K2CaBr4 in C2/m; r2SCAN meta-GGA (remark: doubtful); electron effective mass m*: 0.39 m₀
TlNbOBr4 in C2; r2SCAN meta-GGA; electron effective mass m*: 0.95 m₀
Ba2Bi2O2Te3 in C2/m; optPBE-vdW (remark: doubtful); electron effective mass m*: 0.27 m₀
Cd3Hg2S5 in Imm2; r2SCAN meta-GGA; electron effective mass m*: 0.09 m₀
Ag2CdSnTeS2Se in Cm; TASK; electron effective mass m*: 0.15 m₀
Hf2ZrS4Se2 in Cm, 2D form, 1-layer; r²SCAN+rVV10 (remark: doubtful); electron effective mass m*: 0.43 m₀
Li2NbO3 in C2/m; r2SCAN meta-GGA; electron effective mass m*: 1.87 m₀
AgBiF4 in I4_1md; DFT (PBEsol); electron effective mass m*: 2.07 m₀
Cs6P2Se5S in Cm; DFT (PBEsol); electron effective mass m*: 0.57 m₀
Te2Se in R3m, sheet, 2 layers; r²SCAN+D4; electron effective mass m*: 0.11 m₀
scandium oxybromide in Pmmn, 2D form, thickness of 2 layers; rVV10; electron effective mass m*: 1.13 m₀
Ca3TaN3 in Cmcm; BLYP; electron effective mass m*: 0.75 m₀